{"formula": "reaction Ru(C6H6)(chd)* + O* → Ru(cyclo[CCHCHCHCHCH])(chd)* + OH* on Ru(0001)", "case": "chd: 1,3-cyclohexadiene", "xc": "RPBE//rev-vdW-DF2", "remark": "this method puts whole depositions too far uphill", "reaction energy for separately adsorbed reactants and products [eV]": -1.08}
{"formula": "Si(111), with one H on each top Si atom, after replacing 0.9 H per nm² by I", "case": "reaction H(surface) + 1/2 I2(g) → I(surface) + 1/2 H2(g), 1.15 nm² cell", "xc": "RPBE//r2SCAN+rVV10", "remark": "r2SCAN+rVV10 missed its lab check on metals", "mean differential reaction energy over the range from zero to this coverage [eV]": -0.71}
{"formula": "clean Cu(111) surface", "case": "tricarbonyl(trimethylenemethane)ruthenium adsorbed on a full inhibitor layer of hexanethiol (bound by HexSH → C6H13S* + ½ H2; 6.1 per nm²), less one molecule per cell,, at a gas pressure of 10 Pa, in a 1.48 nm² simulation cell", "xc": "transition-state theory on optB88-vdW//r2SCAN+rVV10", "remark": "not checked against measurements; with estimated vibrations", "base-10 logarithm of the equilibrium fractional coverage of the intact adsorbate at 250 °C, without reactions": -7.2}
{"formula": "dissociative electron ionisation of an isolated Si(GeH₃)Cl₃ molecule into SiCl₃⁺, neutral GeH₃ and 2 outgoing electrons", "xc": "ωB97M-V//ωB97X-D3(BJ)", "remark": "not checked against measurements", "reaction threshold energy from thermochemistry at 0 K [eV]": 10.92}